We ran RPBE on rescaled PBEsol geometries on the open step (edge ∥ [112̄]) on the (111) surface (Ti termination) of TiN (Fm3̄m) (unreconstructed single-layer step, (153) vicinal, 4.5 Å terraces, second-lowest-energy PBEsol edge termination at midway chemical potentials, least-coordinated atom Ti with 2 neighbours, stoichiometric) (remark: the same calculation in r2SCAN+rVV10 missed its lab check; the unreconstructed terrace may be unstable against steps) and found that its energy to form one repeat length of step edge is 430 meV and its E_step per unit length is 82.0 meV/Å.
We ran LDA on rescaled PBEsol geometries on the step along [-12-10] on the (10-10) surface of Co (P63/mmc) (unreconstructed, terrace ending in a close pair of planes, one layer high, from the vicinal (20-21) surface with terraces 7.9 Å wide, lowest-energy edge termination in PBEsol, whose least coordinated atom is Co with 8 neighbours) (remark: the same calculation in r2SCAN+rVV10 missed its lab check) and found that its energy to form one repeat length of step edge is 337 meV and its E_step per unit length is 138.7 meV/Å.
When the step along the [011̄] direction, of the type produced by an offcut toward (111), on the (211)-oriented surface of W (Im3̄m) (no reconstruction, monolayer-high, from the (533) vicinal surface with 14.6 Å wide terraces) is calculated with RPBE on rescaled PBEsol geometries (remark: the same calculation in r2SCAN+rVV10 missed its lab check; not converged with the slab's thickness or the k-mesh; depends on the convention for the terraces' area, here their perpendicular projection), the energy to form one repeat length of step edge is 368 meV and the E_step per unit length is 81.3 meV/Å.